Computed values

With PBEsol, we obtain for tricopper silicide (Cu3Si) [P4/mmm] (at the lattice parameters of Ru3Si) a theoretical band gap of 0.0 eV.

With r2SCAN, we obtain for GaAl2N2Sb [P21] a density of 5.066 g/cm³, a mean distance to the nearest neighbour of 2.050 Å, a lattice constant a of 5.996 Å, a lattice constant b of 5.576 Å, a lattice constant c of 6.105 Å and a β of the conventional cell of 118.6 °.